Computed values

a near-interface Ga dangling bond with three N back-bonds at SiO2 on both polar faces of Al0.25Ga0.75N (0.6 Å into the Al0.25Ga0.75N from interface 1, the metal face, (0001), of Al0.25Ga0.75N against SiO2, total charge 0, reaction: among the atoms of Ga-H + HCl, a step that breaks Ga-O, Ga-H and Cl-H and forms Al-Cl and H-H) was studied in HSE06 (remark: one path at one site in one model; an end point may not be fully relaxed; may include a change elsewhere in the stack; the path dips below its end; not checked against measurements), where its final-state energy relative to the isolated neutral passivated site and gas-phase HCl equals -0.32 eV.